Computed values

## oxygen vacancy in amorphous In–Ga–Zn–O (In:Ga:Zn = 2:1:1), 171-atom sample no. 8, Fermi level at the conduction band minimum, against ½O2
HISS results
remark: a learned potential made the glass; not checked against measurements
formation energy of the most stable site plus percolation barrier for migration, charge +2: 4.31 eV

## (101)-oriented α-cristobalite SiO₂ with a single-silanol surface concentration of 4.9 × 10¹⁴ cm⁻², O atom (in C10H12HfLaO3; bonded to H and Hf; accepting an H bond from O) of the adsorbed product of the step Hf-O-H* + LaCp3 → Hf-O-La(C5H5)2* + CpH (earlier: HfCl4 binds at O-H and loses Cl as HCl, then H2O replaces the grafted group's Cl with OH, releasing HCl (three times)), coverage 0.61 per nm²
r2SCAN+rVV10 results
remark: the product may have lower forms
length of the O–H bond: 0.96 angstrom
length of the O–Hf bond: 1.99 angstrom
length of the hydrogen bond accepted from oxygen, measured between H and the acceptor: 1.86 angstrom
vertical distance above the highest heavy atom of the adsorbate-free surface: 1.5 angstrom

## clean surface of InGaZnO₄ in the amorphous phase, C atom (bonded to 2 H, C and In, and to Zn of the surface) of intact adsorbed InEt3, coverage 0.86 per nm²
PBEsol ΔSCF on r2SCAN+rVV10 geometries results
remark: its lab check passed, but had no case like this; one small patch, and a learned potential made the glass; at best metastable, as a reacted form is lower
BE(C 1s) relative to E_vac of the surface prior to adsorption (single-line experimental calibration): 289.69 eV

## CH₃CHCHN(CH₃)CH₃* on Ni/Si-terminated NiSi(111)
optB88-vdW//rev-vdW-DF2 results
remark: the same calculation in rev-vdW-DF2 missed its lab check
adsorption energy E_ads (negative = bound): -2.05 eV
formation energy w.r.t. CH₄(g) + NH₃(g) + H₂(g): 2.91 eV

## (100) slab in vacuum with 4 cation layers cleaved from bulk α-PbO₂-type SnO₂ (space group Pbcn), indexed on a 4.7 × 5.7 × 5.2 Å cell, bare
one-shot HSE06 on r2SCAN+rVV10 orbitals and geometries results
remark: not checked against measurements; a one-shot gap may be too wide; the k-mesh can miss a band edge
electron affinity E_vac − EC (avg. of both sides): 6.35 eV
calculated E_gap (counting any surface states): 2.78 eV

## dissociation of adsorbed NHN into adsorbed NH and N on Mo(110)
harmonic transition-state theory on RPBE//rev-vdW-DF2 results
log10(kf/s⁻¹) at 200 °C: 10.2
log10(kf/s⁻¹) at 300 °C: 10.7
log10(kf/s⁻¹) at 400 °C: 11.1
log10 of the reverse rate coefficient in s⁻¹ per surface site at 300 °C, for unit coverages of the reacting species: -8.7

## dissociation of adsorbed CH₃C(O)NCH₂ into adsorbed CH₃C(O)NCH and H on Ru(10-15)
optB88-vdW//rev-vdW-DF2 results
remark: the same calculation in rev-vdW-DF2 missed its lab check
Ea from the adsorbed reactant: 0.58 eV
Ea,app (from the gas-phase reactant): -2.62 eV

## Al dopant on the Hf site at the 180° (100) domain wall in orthorhombic Pca2_1 HfO₂, with the tetragonal pattern kept and the polar layers in register, charge -1, defect at (0.5, 0, 0.5) of the non-polar parent's cell, one defect per 51 Å² of wall, wall moving with oxygen staying in its cation tetrahedron
r2SCAN+rVV10 results
remark: not checked against measurements; depends on the cell's width
clean-wall barrier for an equal wall area: 0.308 eV

## Al₀.₆₇Sc₀.₃₃N in the flat-layer P6_3/mmc-type hexagonal structure (planarity imposed), 16.7% of cation sites occupied by B, clamped to the wurtzite phase's (0001) plane at -3% biaxial strain, one quasi-random Al24Sc16B8N48 cell
LDA results
remark: not checked against measurements
energy difference from the wurtzite film, E − E_film(wurtzite): 245.5 meV per formula unit

## one Ir atom on free-standing monolayer 1H-MoS2 with two S vacancies, one in each face and as close as they can be, at 6% biaxial tension
rev-vdW-DF2 on r2SCAN+rVV10 geometries results
remark: the same calculation in r2SCAN+rVV10 missed its lab check
binding energy at the most stable site, relative to the free atom (positive = bound): 8.16 eV
transition-state energy for penetration relative to the free atom: -7.89 eV

## ZrI2 in Pmn21
rev-vdW-DF2 results
maximum phonon frequency without LO-TO splitting: 226 cm⁻¹
zero-point vibrational energy (ZPVE): 0.022 eV/atom
phonon entropy at 298 K per mole of formula units: 124.5 J/(mol K)

## the gas-phase dissociative ionization e⁻ + GeBr2I2 → GeBr2I + I⁺ + 2 e⁻
CCSD(T)//ωB97X-D3(BJ) results
remark: not checked against measurements
thermochemical threshold at 0 K: 12.61 eV

## gas-phase ligand exchange Mo((CH3)3CN)2(N(CH3)2)2 + Si2H6 → MoH((CH3)3CN)2(N(CH3)2) + CH3N(CH3)SiH2SiH3
ωB97X-D3(BJ) results
length of the reacting Mo–N bond in the first reactant: 1.96 angstrom
Mayer bond index for the Mo-N bond that reacts in the first reactant: 0.81
Hirshfeld atomic charge on molybdenum in reactant 1: 0.76 e
length of the reacting Si–H bond in the second reactant: 1.49 angstrom
MBO(Si–H) for the reacting bond in the second reactant: 0.95
net atomic charge of the reacting Si in reactant 2 by Hirshfeld partitioning: 0.2 e

## α-Al2O3 in R-3c, In on Al's site, charge -2, In relaxed off the site, no free-carrier scattering, 1e20 defects/cm³, averaged over directions
PBEsol (partly with r2SCAN force constants) + T-matrix and Boltzmann transport results
remark: the same calculation in r2SCAN missed its lab check on dopants that give free carriers; the defect's scattering is probably a little low; may not be converged in the phonon mesh
relative decrease in lattice thermal conductivity κL at room temperature: 35 %
added lattice thermal resistivity Δ(1/κL) at room temperature: 15 m K/kW

## loss of F⁻ from RuF₄ on gas-phase electron attachment to leave neutral RuF₃
CCSD(T)//ωB97X-D3(BJ) results
remark: not checked against measurements
thermochemical threshold at 0 K: 0.16 eV

## monoclinic (P21/c) Hf0.5Zr0.5O2 with Si on 6.25% of the cation sites, clamped to the polar phase's (111) plane at +2% biaxial strain, in its own lowest orientation, one quasi-random Hf15Zr15Si2O64 cell
r2SCAN+rVV10 results
calculated density: 7.921 g/cc
effective polar vibrational mode frequency: 344 cm⁻¹